Crystal	Functional	Remark	Anti-phase boundary energy with μ_Al set to that of elemental aluminum [J m⁻²]
Al-rich antiphase boundary on (1 1 1) with displacement vector 1/2[1 0 0] in fluorite AuAl2	r2SCAN meta-GGA	not checked against measurements	0.820